Relaxed structures from a DFT study of HfH(cyclo[CCHCHCHCH])CpCl adsorbed on Hf/N-terminated HfN(100)

They can include metastable forms and reference structures, such as a clean host or a free molecule. Learned potentials proposed many of the starting structures, and made any amorphous part.

A slab (C10ClH10Hf61N60), relaxed in rev-vdW-DF2 with the first 60 atoms held:
142
Lattice="13.205 0 0 -6.2141 11.6514 0 0 0 27.5" pbc="T T F"
N 0.01 0 6
Hf 8.166 0.388 6
N 3.117 0.777 6
Hf 11.273 1.165 6
N 6.224 1.554 6
Hf 1.175 1.942 6
N 9.331 2.33 6
Hf 4.282 2.719 6
N -0.767 3.107 6
Hf 7.389 3.495 6
N 2.34 3.884 6
Hf 10.496 4.272 6
N 5.447 4.661 6
Hf 0.398 5.049 6
N 8.554 5.437 6
Hf 3.505 5.826 6
N -1.544 6.214 6
Hf 6.613 6.603 6
N 1.563 6.991 6
Hf -3.485 7.379 6
N 4.671 7.768 6
Hf -0.378 8.156 6
N 7.778 8.544 6
Hf 2.729 8.933 6
N -2.32 9.321 6
Hf 5.836 9.71 6
N 0.787 10.098 6
Hf -4.262 10.486 6
N 3.894 10.875 6
Hf -1.155 11.263 6
Hf 0.01 0 8.265
N 8.166 0.388 8.265
Hf 3.117 0.777 8.265
N 11.273 1.165 8.265
Hf 6.224 1.554 8.265
N 1.175 1.942 8.265
Hf 9.331 2.33 8.265
N 4.282 2.719 8.265
Hf -0.767 3.107 8.265
N 7.389 3.495 8.265
Hf 2.34 3.884 8.265
N 10.496 4.272 8.265
Hf 5.447 4.661 8.265
N 0.398 5.049 8.265
Hf 8.554 5.437 8.265
N 3.505 5.826 8.265
Hf -1.544 6.214 8.265
N 6.613 6.603 8.265
Hf 1.563 6.991 8.265
N -3.485 7.379 8.265
Hf 4.671 7.768 8.265
N -0.378 8.156 8.265
Hf 7.778 8.544 8.265
N 2.729 8.933 8.265
Hf -2.32 9.321 8.265
N 5.836 9.71 8.265
Hf 0.787 10.098 8.265
N -4.262 10.486 8.265
Hf 3.894 10.875 8.265
N -1.155 11.263 8.265
Hf 8.168 0.387 10.53
Hf 11.273 1.165 10.531
Hf 1.184 1.956 10.532
Hf 4.274 2.738 10.544
Hf 7.378 3.5 10.533
Hf 10.494 4.271 10.53
Hf 0.422 5.063 10.531
Hf 3.483 5.816 10.536
Hf 6.605 6.588 10.523
Hf -3.485 7.381 10.529
Hf -0.359 8.146 10.532
Hf 2.715 8.912 10.533
Hf 5.837 9.713 10.524
Hf -4.262 10.487 10.528
Hf -1.152 11.258 10.53
N 0.014 0.007 10.566
N 3.121 0.781 10.567
N 6.221 1.556 10.572
N 9.327 2.331 10.567
N -0.761 3.116 10.575
N 2.342 3.89 10.564
N 5.44 4.665 10.599
N 8.551 5.437 10.567
N -1.537 6.212 10.573
N 1.567 6.989 10.578
N 4.667 7.762 10.57
N 7.771 8.538 10.569
N -2.314 9.317 10.568
N 0.788 10.094 10.573
N 3.89 10.864 10.569
Hf 3.121 0.77 12.713
Hf 6.227 1.55 12.718
Hf 9.332 2.329 12.718
Hf -0.777 3.101 12.721
Hf 8.554 5.436 12.715
Hf -1.555 6.215 12.716
Hf 4.679 7.769 12.711
Hf 7.784 8.551 12.714
Hf -2.323 9.321 12.715
Hf 0.788 10.098 12.723
Hf 3.898 10.882 12.716
Hf -6.205 11.65 12.715
N 1.169 1.929 12.84
N 4.286 2.695 12.845
Hf 2.32 3.87 12.813
Hf 5.432 4.661 12.833
N 0.375 5.053 12.799
N 3.525 5.86 12.76
N 6.623 6.617 12.794
N -0.382 8.152 12.846
N 2.737 8.938 12.834
N 8.168 0.384 12.859
N 11.273 1.164 12.863
N 7.387 3.495 12.851
N 10.494 4.272 12.862
Hf 1.564 6.982 12.935
N -3.49 7.381 12.859
N 5.838 9.71 12.852
N -4.263 10.486 12.86
N -1.154 11.258 12.859
H 1.954 3.925 14.776
C 1.78 6.728 15.215
Cl 5.381 5.23 15.43
H 1.962 1.698 15.747
H 4.641 2.049 15.744
H 3.707 7.767 15.726
H -0.016 5.505 15.824
Hf 2.973 4.708 16.122
C 0.905 6.013 16.119
C 2.841 7.191 16.058
C 2.54 2.249 16.486
C 3.946 2.432 16.489
C 1.411 6.066 17.445
C 2.639 6.785 17.408
C 2 2.957 17.588
C 4.285 3.224 17.625
H 0.946 3.022 17.848
H 5.285 3.538 17.908
C 3.082 3.557 18.298
H 0.951 5.64 18.335
H 3.284 7.004 18.258
H 3.002 4.148 19.206

A slab (C10ClH10Hf61N60), relaxed in rev-vdW-DF2 with the first 60 atoms held:
142
Lattice="13.205 0 0 -6.2141 11.6514 0 0 0 27.5" pbc="T T F"
N 0.01 0 6
Hf 8.166 0.388 6
N 3.117 0.777 6
Hf 11.273 1.165 6
N 6.224 1.554 6
Hf 1.175 1.942 6
N 9.331 2.33 6
Hf 4.282 2.719 6
N -0.767 3.107 6
Hf 7.389 3.495 6
N 2.34 3.884 6
Hf 10.496 4.272 6
N 5.447 4.661 6
Hf 0.398 5.049 6
N 8.554 5.437 6
Hf 3.505 5.826 6
N -1.544 6.214 6
Hf 6.613 6.603 6
N 1.563 6.991 6
Hf -3.485 7.379 6
N 4.671 7.768 6
Hf -0.378 8.156 6
N 7.778 8.544 6
Hf 2.729 8.933 6
N -2.32 9.321 6
Hf 5.836 9.71 6
N 0.787 10.098 6
Hf -4.262 10.486 6
N 3.894 10.875 6
Hf -1.155 11.263 6
Hf 0.01 0 8.265
N 8.166 0.388 8.265
Hf 3.117 0.777 8.265
N 11.273 1.165 8.265
Hf 6.224 1.554 8.265
N 1.175 1.942 8.265
Hf 9.331 2.33 8.265
N 4.282 2.719 8.265
Hf -0.767 3.107 8.265
N 7.389 3.495 8.265
Hf 2.34 3.884 8.265
N 10.496 4.272 8.265
Hf 5.447 4.661 8.265
N 0.398 5.049 8.265
Hf 8.554 5.437 8.265
N 3.505 5.826 8.265
Hf -1.544 6.214 8.265
N 6.613 6.603 8.265
Hf 1.563 6.991 8.265
N -3.485 7.379 8.265
Hf 4.671 7.768 8.265
N -0.378 8.156 8.265
Hf 7.778 8.544 8.265
N 2.729 8.933 8.265
Hf -2.32 9.321 8.265
N 5.836 9.71 8.265
Hf 0.787 10.098 8.265
N -4.262 10.486 8.265
Hf 3.894 10.875 8.265
N -1.155 11.263 8.265
Hf 8.17 0.374 10.532
Hf 11.26 1.152 10.529
Hf 1.178 1.94 10.526
Hf 4.283 2.722 10.536
Hf 7.388 3.5 10.531
Hf 10.492 4.273 10.523
Hf 0.404 5.069 10.525
Hf 3.504 5.845 10.506
Hf 6.603 6.613 10.498
Hf -3.492 7.38 10.532
Hf -0.366 8.164 10.532
Hf 5.82 9.704 10.506
Hf -4.265 10.481 10.536
Hf -1.148 11.259 10.541
N 3.118 0.774 10.562
N 6.228 1.555 10.573
N 9.326 2.326 10.569
N -0.765 3.11 10.57
N 2.343 3.894 10.568
N 5.443 4.671 10.604
N 8.548 5.442 10.575
N -1.544 6.22 10.572
N 1.566 6.992 10.573
N 4.671 7.769 10.56
N 7.769 8.545 10.611
N -2.32 9.319 10.581
N 0.792 10.094 10.607
N 3.893 10.867 10.559
N -6.211 11.644 10.566
Hf 2.73 8.926 10.66
Hf 0.025 0.014 12.706
Hf 3.115 0.782 12.716
Hf 6.216 1.575 12.716
Hf 9.329 2.343 12.714
Hf -0.77 3.105 12.71
Hf 2.338 3.87 12.708
Hf 8.551 5.441 12.728
N 3.502 5.809 12.728
Hf -1.556 6.208 12.713
N 6.633 6.59 12.69
Hf -2.341 9.32 12.724
N 5.851 9.731 12.709
N 8.159 0.419 12.825
N 11.28 1.178 12.848
Hf 5.454 4.686 12.776
N 0.379 5.024 12.8
Hf 1.539 6.961 12.837
Hf 4.709 7.741 12.844
N -0.409 8.147 12.827
Hf 7.749 8.525 12.806
Hf 0.772 10.115 12.826
Hf 3.925 10.896 12.821
N 1.173 1.945 12.858
N 4.279 2.734 12.873
N 7.387 3.505 12.857
N 10.497 4.272 12.859
N -3.494 7.381 12.856
N 2.756 8.912 12.89
N -4.275 10.484 12.872
N -1.164 11.27 12.862
H 4.113 10.419 14.748
Hf 2.843 8.957 15.092
H 0.109 10.906 15.145
C 4.865 7.763 15.184
C 6.205 8.33 15.311
H 6.397 9.406 15.341
C 5.103 6.339 15.399
Cl 1.752 6.575 15.36
H 4.302 5.602 15.491
C 7.15 7.33 15.643
C 6.461 6.092 15.697
H 8.688 0.403 15.797
C 0.897 10.465 15.77
H 8.191 7.498 15.928
H 6.886 5.133 16.001
C 2.09 11.118 16.193
H -0.043 8.552 16.454
C 0.764 9.274 16.54
C 2.698 10.323 17.199
C 1.875 9.185 17.417
H 3.634 10.543 17.707
H 2.071 8.375 18.116

A slab (C10ClH10Hf61N60), relaxed in rev-vdW-DF2 with the first 60 atoms held:
142
Lattice="13.205 0 0 -6.2141 11.6514 0 0 0 27.5" pbc="T T F"
N 0.01 0 6
Hf 8.166 0.388 6
N 3.117 0.777 6
Hf 11.273 1.165 6
N 6.224 1.554 6
Hf 1.175 1.942 6
N 9.331 2.33 6
Hf 4.282 2.719 6
N -0.767 3.107 6
Hf 7.389 3.495 6
N 2.34 3.884 6
Hf 10.496 4.272 6
N 5.447 4.661 6
Hf 0.398 5.049 6
N 8.554 5.437 6
Hf 3.505 5.826 6
N -1.544 6.214 6
Hf 6.613 6.603 6
N 1.563 6.991 6
Hf -3.485 7.379 6
N 4.671 7.768 6
Hf -0.378 8.156 6
N 7.778 8.544 6
Hf 2.729 8.933 6
N -2.32 9.321 6
Hf 5.836 9.71 6
N 0.787 10.098 6
Hf -4.262 10.486 6
N 3.894 10.875 6
Hf -1.155 11.263 6
Hf 0.01 0 8.265
N 8.166 0.388 8.265
Hf 3.117 0.777 8.265
N 11.273 1.165 8.265
Hf 6.224 1.554 8.265
N 1.175 1.942 8.265
Hf 9.331 2.33 8.265
N 4.282 2.719 8.265
Hf -0.767 3.107 8.265
N 7.389 3.495 8.265
Hf 2.34 3.884 8.265
N 10.496 4.272 8.265
Hf 5.447 4.661 8.265
N 0.398 5.049 8.265
Hf 8.554 5.437 8.265
N 3.505 5.826 8.265
Hf -1.544 6.214 8.265
N 6.613 6.603 8.265
Hf 1.563 6.991 8.265
N -3.485 7.379 8.265
Hf 4.671 7.768 8.265
N -0.378 8.156 8.265
Hf 7.778 8.544 8.265
N 2.729 8.933 8.265
Hf -2.32 9.321 8.265
N 5.836 9.71 8.265
Hf 0.787 10.098 8.265
N -4.262 10.486 8.265
Hf 3.894 10.875 8.265
N -1.155 11.263 8.265
Hf 8.176 0.377 10.498
Hf 11.274 1.146 10.506
Hf 1.169 1.922 10.525
Hf 4.287 2.718 10.523
Hf 7.39 3.491 10.531
Hf 10.496 4.269 10.536
Hf 0.396 5.051 10.526
Hf 3.518 5.838 10.529
Hf 6.608 6.617 10.532
Hf -3.493 7.383 10.541
Hf -0.376 8.161 10.536
Hf 2.744 8.938 10.506
Hf -4.275 10.478 10.532
Hf -1.148 11.261 10.532
N 3.117 0.771 10.572
N 6.23 1.549 10.575
N 9.335 2.32 10.603
N -0.77 3.097 10.568
N 2.339 3.88 10.57
N 5.453 4.665 10.569
N 8.551 5.436 10.573
N -1.544 6.216 10.562
N 1.57 6.998 10.566
N 4.671 7.775 10.559
N 7.772 8.549 10.607
N -2.321 9.324 10.581
N 0.796 10.097 10.611
N 3.894 10.873 10.56
N -6.207 11.65 10.573
Hf 5.834 9.717 10.66
N 8.145 0.4 12.691
Hf 3.13 0.782 12.713
N 11.276 1.182 12.729
Hf 6.227 1.55 12.728
Hf -0.764 3.12 12.708
Hf 2.344 3.886 12.71
Hf 5.45 4.647 12.714
Hf 8.563 5.416 12.716
Hf -1.541 6.208 12.716
Hf 1.549 6.976 12.706
N 2.715 8.91 12.708
Hf -2.3 9.322 12.724
Hf 0.034 0.029 12.837
N 1.195 1.967 12.8
Hf 9.325 2.305 12.774
N 3.499 5.813 12.848
N 6.619 6.571 12.824
Hf 4.641 7.746 12.821
Hf 7.792 8.527 12.825
Hf 0.815 10.117 12.807
N -4.232 10.495 12.827
Hf 3.855 10.901 12.844
N 4.282 2.719 12.859
N 7.392 3.485 12.857
N 10.499 4.257 12.873
N 0.4 5.046 12.858
N -3.477 7.372 12.861
N -0.365 8.158 12.872
N 5.809 9.731 12.889
N -1.147 11.261 12.856
H 4.463 8.219 14.751
H 8.43 7.694 15.124
Hf 5.725 9.687 15.091
C 3.699 10.873 15.185
H 2.175 9.223 15.336
C 2.362 10.299 15.309
Cl -0.182 0.424 15.358
C 9.668 0.644 15.405
H 10.465 1.386 15.498
C 1.411 11.294 15.643
C 8.308 0.883 15.702
H 6.062 6.595 15.846
C 7.662 8.16 15.755
H 0.371 11.118 15.927
H 7.877 1.839 16.007
C 6.468 7.533 16.215
H -4.56 10.072 16.38
C 7.83 9.363 16.498
C 5.896 8.355 17.22
C 6.74 9.485 17.397
H 4.969 8.158 17.754
H 6.571 10.311 18.084

A slab (C10ClH10Hf61N60), relaxed in rev-vdW-DF2 with the first 60 atoms held:
142
Lattice="13.205 0 0 -6.2141 11.6514 0 0 0 27.5" pbc="T T F"
N 0.01 0 6
Hf 8.166 0.388 6
N 3.117 0.777 6
Hf 11.273 1.165 6
N 6.224 1.554 6
Hf 1.175 1.942 6
N 9.331 2.33 6
Hf 4.282 2.719 6
N -0.767 3.107 6
Hf 7.389 3.495 6
N 2.34 3.884 6
Hf 10.496 4.272 6
N 5.447 4.661 6
Hf 0.398 5.049 6
N 8.554 5.437 6
Hf 3.505 5.826 6
N -1.544 6.214 6
Hf 6.613 6.603 6
N 1.563 6.991 6
Hf -3.485 7.379 6
N 4.671 7.768 6
Hf -0.378 8.156 6
N 7.778 8.544 6
Hf 2.729 8.933 6
N -2.32 9.321 6
Hf 5.836 9.71 6
N 0.787 10.098 6
Hf -4.262 10.486 6
N 3.894 10.875 6
Hf -1.155 11.263 6
Hf 0.01 0 8.265
N 8.166 0.388 8.265
Hf 3.117 0.777 8.265
N 11.273 1.165 8.265
Hf 6.224 1.554 8.265
N 1.175 1.942 8.265
Hf 9.331 2.33 8.265
N 4.282 2.719 8.265
Hf -0.767 3.107 8.265
N 7.389 3.495 8.265
Hf 2.34 3.884 8.265
N 10.496 4.272 8.265
Hf 5.447 4.661 8.265
N 0.398 5.049 8.265
Hf 8.554 5.437 8.265
N 3.505 5.826 8.265
Hf -1.544 6.214 8.265
N 6.613 6.603 8.265
Hf 1.563 6.991 8.265
N -3.485 7.379 8.265
Hf 4.671 7.768 8.265
N -0.378 8.156 8.265
Hf 7.778 8.544 8.265
N 2.729 8.933 8.265
Hf -2.32 9.321 8.265
N 5.836 9.71 8.265
Hf 0.787 10.098 8.265
N -4.262 10.486 8.265
Hf 3.894 10.875 8.265
N -1.155 11.263 8.265
Hf 8.168 0.387 10.53
Hf 11.273 1.165 10.531
Hf 1.184 1.956 10.532
Hf 4.274 2.738 10.544
Hf 7.378 3.5 10.533
Hf 10.494 4.272 10.531
Hf 0.422 5.063 10.532
Hf 3.483 5.816 10.536
Hf 6.605 6.588 10.524
Hf -3.485 7.381 10.529
Hf -0.36 8.146 10.533
Hf 2.715 8.912 10.533
Hf 5.837 9.713 10.524
Hf -4.262 10.487 10.528
Hf -1.152 11.258 10.529
N 0.015 0.008 10.566
N 3.121 0.781 10.567
N 6.221 1.556 10.572
N 9.327 2.332 10.567
N -0.761 3.116 10.576
N 2.343 3.89 10.564
N 5.44 4.665 10.599
N 8.551 5.437 10.567
N -1.537 6.212 10.573
N 1.568 6.989 10.578
N 4.667 7.762 10.57
N 7.771 8.538 10.569
N -2.314 9.317 10.568
N 0.788 10.094 10.573
N 3.891 10.864 10.569
Hf 3.121 0.77 12.713
Hf 6.228 1.55 12.718
Hf 9.332 2.329 12.717
Hf -0.777 3.102 12.721
Hf 8.554 5.436 12.715
Hf -1.555 6.215 12.717
Hf 4.679 7.771 12.71
Hf 7.784 8.55 12.714
Hf -2.323 9.321 12.715
Hf 0.788 10.098 12.723
Hf 3.898 10.883 12.716
Hf -6.205 11.65 12.715
N 1.169 1.929 12.841
N 4.287 2.694 12.843
N 7.388 3.494 12.848
Hf 2.32 3.871 12.813
Hf 5.432 4.659 12.834
N 0.376 5.054 12.8
N 3.527 5.861 12.761
N 6.622 6.617 12.797
N -0.381 8.152 12.848
N 2.738 8.939 12.832
N 8.168 0.385 12.859
N 11.273 1.164 12.863
N 10.494 4.272 12.862
Hf 1.564 6.982 12.934
N -3.49 7.381 12.859
N 5.838 9.711 12.852
N -4.263 10.486 12.86
N -1.154 11.258 12.859
H 1.948 3.943 14.774
C 1.816 6.736 15.213
Cl 5.409 5.16 15.438
H 4.553 1.983 15.726
H 3.78 7.735 15.661
H 1.861 1.728 15.754
H 0.009 5.564 15.885
C 2.909 7.183 16.022
Hf 2.985 4.697 16.121
C 0.949 6.053 16.147
C 2.465 2.257 16.488
C 3.877 2.388 16.477
C 2.734 6.801 17.382
C 1.491 6.111 17.461
C 1.963 2.983 17.597
C 4.256 3.165 17.611
H 0.915 3.087 17.867
H 5.27 3.442 17.884
H 3.405 7.016 18.212
C 3.073 3.542 18.296
H 1.044 5.709 18.367
H 3.024 4.134 19.206
